BaGdAuSe3 [Cmcm, #63], (130) surface plane, top layer Au, then BaSe; r2SCAN+rVV10; change in distance of the outermost Au atoms from the slab midplane on relaxation: -0.44 Å
MnFeAl2 [I4/mmm, #139], (001) surface plane, top layer a half layer of Al, then MnFe; r²SCAN; change in distance of the outermost Al atoms from the slab midplane on relaxation: -0.16 Å
SrCd2Sb2 [P-3m1, #164], (10-12) surface plane, top layer Sb, then Cd; r2SCAN+rVV10; change in distance of the outermost Sb atoms from the slab midplane on relaxation: 0.15 Å
RbW3Cl9 [P-3], (0001) surface, ending in Rb over 6 Cl; r2SCAN+U; change in distance of the outermost Rb atoms from the slab midplane on relaxation: -1.05 Å
RbTbS2 [R-3m, #166], (10-11) surface plane, top layer a half layer of Rb, then S; r2SCAN+rVV10; change in distance of the outermost Rb atoms from the slab midplane on relaxation: 0.23 Å
BaTeO4 [P21/c, #14], (100) surface plane, top layer O, then Ba; r²SCAN; change in distance of the outermost O atoms from the slab midplane on relaxation: -0.10 Å
LaYO3 [Ibca], (111) surface, ending in 2 O over O; r²SCAN; change in distance of the outermost O atoms from the slab midplane on relaxation: -0.15 Å
TaNiGe [Pnma, #62], (100) surface plane, top layer Ta, then Ni; r²SCAN; change in distance of the outermost Ta atoms from the slab midplane on relaxation: -0.61 Å
Al8Ge [I4/mmm, #139], (100) surface plane, top layer a half layer of Al2Ge, then 3 Al; r²SCAN; change in distance of the outermost Al atoms from the slab midplane on relaxation: -0.21 Å; change in distance of the outermost Ge atoms from the slab midplane on relaxation: -0.16 Å
Pd3Pb2Se2 [R-3m], (01-12) surface, ending in half a plane of PdPb2 over Se; r²SCAN; change in distance of the outermost Pd atoms from the slab midplane on relaxation: -0.30 Å; change in distance of the outermost Pb atoms from the slab midplane on relaxation: -0.36 Å
C4H12CaO10 [P-1, #2], (001) surface plane, top layer O, then H; r2SCAN+rVV10; change in distance of the outermost O atoms from the slab midplane on relaxation: -0.30 Å
MgFeF4 [Cmmm, #65], (100) surface plane, top layer F, then MgFeF2; r2SCAN+U; change in distance of the outermost F atoms from the slab midplane on relaxation: -0.02 Å
Dy3InS6 [Pnnm, #58], (010) surface plane, top layer Dy, then S and S; r²SCAN; change in distance of the outermost Dy atoms from the slab midplane on relaxation: -0.55 Å
Cu2HgSiSeS3 [Cm, #8], (010) surface plane, top layer Cu, then S; r²SCAN; change in distance of the outermost Cu atoms from the slab midplane on relaxation: -0.69 Å
BeAs2 [C2/c], (001) surface, ending in BeAs over 2 As; r²SCAN; change in distance of the outermost Be atoms from the slab midplane on relaxation: -0.39 Å; change in distance of the outermost As atoms from the slab midplane on relaxation: 0.03 Å
fergusonite LaNbO4 [C2/c], (11-1) surface, ending in O over La; r²SCAN; change in distance of the outermost O atoms from the slab midplane on relaxation: 0.06 Å
orthorhombic BiCrO3, (001) surface plane, top layer 2 O, then O; r2SCAN+U; change in distance of the outermost O atoms from the slab midplane on relaxation: -0.27 Å
Hf2NbSi2 [P4/mbm], (100) surface, ending in half a plane of Nb over Si; r²SCAN; change in distance of the outermost Nb atoms from the slab midplane on relaxation: -0.19 Å
TaNiP8 [P-31c, #163], (10-10) surface plane, top layer TaP4, then 2 P; r²SCAN; change in distance of the outermost Ta atoms from the slab midplane on relaxation: -0.24 Å
Pr5Sn3 [P63/mcm, #193], (10-11) surface plane, top layer Sn, then a half layer of Pr and Pr; r²SCAN; change in distance of the outermost Sn atoms from the slab midplane on relaxation: -0.71 Å
BaSbF5 [Pbcm, #57], (100) surface plane, top layer 2 F, then Sb; r²SCAN; change in distance of the outermost F atoms from the slab midplane on relaxation: -0.11 Å
ZrPtSn [F-43m], (110) surface, ending in ZrPtSn over ZrPtSn; r²SCAN; change in distance of the outermost Zr atoms from the slab midplane on relaxation: -0.09 Å; change in distance of the outermost Pt atoms from the slab midplane on relaxation: -0.17 Å; change in distance of the outermost Sn atoms from the slab midplane on relaxation: 0.20 Å
In8IrO8 [Fm-3m, #225], (110) surface plane, top layer 2 In, then 2 O; r²SCAN; change in distance of the outermost In atoms from the slab midplane on relaxation: -0.30 Å
DyFeO3 [Pnma], (100) surface, ending in 2 O over Dy; r2SCAN+U; change in distance of the outermost O atoms from the slab midplane on relaxation: -0.24 Å